Computed values

PBE gives Sr$_{2}$BiNbO$_{6}$ in Pmm2, orthorhombic (under an applied pressure of 4 GPa) an electron band mass of 1.58 m₀.
PBEsol+D3 predicts that Rb$_{2}$Mg$_{2}$SbBi in P4mm, tetragonal has an electron band mass of 0.10 m₀.
GLLB-SC gives TiCl$_{4}$ (titanium tetrachloride) in P2/c, monoclinic (keeping the HfCl$_{4}$ lattice) (remark: doubtful) an electron band mass of 6.69 m₀.
PBE predicts that zinc-blende copper(I) bromide has an electron band mass of 0.13 m₀. As measured, it has an electron mass of 0.21 m_e (zinc blende).
GFN1-xTB (tight binding) predicts that h-boron nitride in P6$_{3}$/mmc, hexagonal (uniaxial strain ε = +0.75% along [1$\bar{1}$00]) has an electron band mass of 0.71 m₀.
mBJ gives K$_{2}$CaC$_{2}$O$_{6}$ in R$\bar{3}$m, rhombohedral an electron band mass of 1.26 m₀.
PBE gives Al3P2As in I-4m2 (remark: doubtful) an electron band mass of 0.34 m₀.
r2SCAN predicts that GaIn$_{6}$P$_{7}$ in R3m, rhombohedral ((0001) plane strained biaxially by -2.4%) has an electron band mass of 0.11 m₀.
PBE gives KLaZr$_{2}$O$_{6}$ in P4/mmm, tetragonal an electron band mass of 0.61 m₀.
PBEsol predicts that ZrS$_{2}$ (zirconium disulfide) in P2$_{1}$/c, monoclinic has an electron band mass of 0.56 m₀.
PBE predicts that Ta3NbO10 in Pm (remark: doubtful) has an electron band mass of 0.48 m₀.
PBE gives WMoSe$_{4}$ in Pmmn, orthorhombic (remark: doubtful: the k-points may have missed a band edge, or a crossing of bands) an electron band mass of 0.73 m₀.
PBE predicts that Pb2HfZrO6 in P4/mmm (remark: doubtful) has an electron band mass of 0.26 m₀.
GFN1-xTB (tight binding) predicts that W$_{2}$Mo$_{2}$Se$_{7}$Te in P3m1, trigonal ((0001) plane strained biaxially by -3%) has an electron band mass of 0.64 m₀.
PBEsol gives In$_{2}$GaAlO$_{6}$ in P$\bar{6}$m2, hexagonal (under an applied pressure of 2 GPa) an electron band mass of 0.25 m₀.
rVV10 gives In$_{2}$ClI in Amm2, orthorhombic an electron band mass of 0.25 m₀.
PBEsol predicts that InAl$_{3}$O$_{6}$ in R$\bar{3}$, rhombohedral has an electron band mass of 0.36 m₀.
PBEsol predicts that GaAl2P3 in P3m1 (-1.5% biaxial strain in the (11-20) plane, other dimensions held) has an electron band mass of 0.33 m₀.
PBE gives beta-cesium tin iodide an electron band mass of 0.13 m₀.
PW91 predicts that AlGaP$_{2}$ in P3m1, trigonal has an electron band mass of 0.29 m₀.
PBEsol gives ordered In<sub>0.25</sub>Ga<sub>0.25</sub>Al<sub>0.5</sub>N in P3m1 (-1% biaxial strain in the (11-20) plane) an electron band mass of 0.23 m₀.
PBE gives S (sulfur) in P3$_{1}$21, trigonal an electron band mass of 1.40 m₀.
LDA gives InY$_{3}$Al$_{2}$N$_{6}$ in P3m1, trigonal an electron band mass of 0.22 m₀.
optB88-vdW gives HgBr (mercurous bromide) in I4/mmm, tetragonal (uniaxial strain ε = +1.6% along [100]) an electron band mass of 0.34 m₀.
vdW-DF predicts that YPb$_{2}$NbO$_{6}$ in Amm2, orthorhombic has an electron band mass of 0.46 m₀.
optB88-vdW predicts that spinel cadmium indate in Fd$\bar{3}$m, cubic has an electron band mass of 0.16 m₀.
PBEsol+D3(BJ) gives In4AlP5 in Cm (-0.75% uniaxial strain along [010]) an electron band mass of 0.09 m₀.
PBE+D4 predicts that GaAlO3 in R3m (+2% biaxial strain in the (0001) plane) has an electron band mass of 0.29 m₀.
PBE predicts that MgCdSiGeO$_{6}$ in R3, rhombohedral has an electron band mass of 0.30 m₀.
PBEsol gives Na2Be3S4 in P-6m2 (+2.4% biaxial strain in the (0001) plane) an electron band mass of 0.58 m₀.
PW91 gives chalcopyrite CuAlS2 in I-42d an electron band mass of 0.21 m₀. When it is measured, the electron mass is 0.12 m_e (single crystal, exciton reflectivity analysis).
PBE predicts that GaScAl$_{2}$O$_{6}$ in R3, rhombohedral has an electron band mass of 0.43 m₀.